First-principles data

r2SCAN run on Fr2Np2O7 [#12] finished: bulk over shear modulus = 2.70, longitudinal sound speed = 3.15 km/s, transverse sound speed = 1.57 km/s, mean sound speed = 1.76 km/s, Debye temperature = 192 K, minimum lattice thermal conductivity = 0.47 W/(m K)
r2SCAN run on RbGd2CuSeS3 [#63] finished: magnetic moment = 0.0 μB per atom
r2SCAN+U run on rhombohedral double perovskite Sr2CrOsO6 finished: nearest neighbours (Os–O) = 1.96 Å, nearest neighbours (Cr–O) = 1.97 Å, nearest neighbours (Sr–O) = 2.58 Å
r2SCAN+rVV10 run on Tl2TcCl6 [Fm-3m] finished: magnetic moment = 0.0 μB per atom
r2SCAN run on Ca2YGa6 [P6/mmm] finished: field gradient Vzz (Ga) = 3.15 ×10²¹ V/m², field gradient's asymmetry (Ga) = 0.20, quadrupole coupling size (Ga) = 13.0 MHz, highest NQR line (Ga) = 6.55 MHz
r2SCAN run on Eu(BF4)2 [#12] finished: site moments (Eu) = 6.83 μB
r2SCAN+rVV10 shifted to the HSE06 gap run on Fr2KYAt6 [#225] finished: onset of direct absorption at 10 per μm = 3.93 eV, direct absorption at 589 nm = 0.00 per μm, efficiency of an ideal solar cell 0.5 μm thick by direct absorption = 0.4 %
r2SCAN run on D019 Ti3Ga finished: states at the Fermi level = 0.60 per eV per atom
r2SCAN run on MoIrPt2 [Pmm2] finished: theoretical band gap with spin-orbit coupling = 0.00 eV
r2SCAN run on ScTiFe2 [#123] finished: mean Bader basin volume (Sc) = 11.5 Å³, mean Bader basin volume (Ti) = 10.7 Å³, mean Bader basin volume (Fe) = 19.7 Å³
r2SCAN run on Ru3PdAl4 [Pmmm] finished: mean Bader charge (Ru) = -2.20 e, mean Bader charge (Pd) = -1.54 e, mean Bader charge (Al) = 2.04 e
r2SCAN+U run on V6O11F [#5] finished: bulk over shear modulus = 2.02, longitudinal sound speed = 8.95 km/s, transverse sound speed = 4.89 km/s, mean sound speed = 5.45 km/s, Debye temperature = 753 K, minimum lattice thermal conductivity = 2.2 W/(m K)
r2SCAN+rVV10 run on La5Ag2N2 [Ima2] finished: nearest neighbours (La–N) = 2.32 Å, nearest neighbours (La–Ag) = 3.09 Å
r2SCAN+rVV10 run on C7H5NO5 [#2] finished: mean Bader charge (C) = 0.38 e, mean Bader charge (H) = 0.34 e, mean Bader charge (O) = -0.93 e, mean Bader charge (N) = 0.34 e
r2SCAN run on Au2Ga2Al [#194] finished: states at the Fermi level = 0.25 per eV per atom
r2SCAN run on Mg2Au8Al [#71] finished: elastic constant (C44) = 25.4 GPa, elastic constant (C55) = 30.4 GPa, elastic constant (C66) = 37.2 GPa